| Crystal | Case | Theory | Remark | Surface-normal component of the infrared intensity per cell [km/mol] |
|---|---|---|---|---|
| hydroxylated (-111)-oriented monoclinic ZrO2 surface with 4.5 × 10¹⁴ bridging OH/cm² | band of the antisymmetric Hf-O stretch of O bonded to Hf and Zr (mixed with the Zr-O stretch of O bonded to Hf and Zr; antisymmetric Zr-O stretch of O bonded to Hf and three Zr; 2 modes per cell) at the reacting site after the step O-H* + O-HfCl3* → (O)2HfCl2* + HCl (earlier: HfCl4 binds at O-H and loses Cl as HCl), 1.3 nm² cell | r2SCAN+rVV10 | not checked against measurements; the product may have lower forms; less sure, as it couples to atoms that were held | 6.5 |